formula; space group; case; functional; formation energy [eV per atom]
Mn3GaN; Pm-3m; -; DFT (r2SCAN); -0.41
RuSeS; P213; -; DFT (PBE); -0.47
monoclinic thallium holmium oxide Tl2Ho4O9; C2/m; -; DFT (r2SCAN); -2.85
monoclinic rhodium boride Rh5B2; C2/m; -; DFT (r2SCAN); -0.23
hexagonal hafnium osmium silicide HfOsSi; P-62m; -; DFT (LDA); -0.87
hexagonal zirconium niobium antimonide Zr2Nb3Sb3; P6_3/mcm; -; DFT (PBE); -0.23
hexagonal zirconium aluminum boride Zr5Al3B; P6_3/mcm; no spin; DFT (r2SCAN); -0.52
CoSbO4; F222; -; r²SCAN+U; -1.35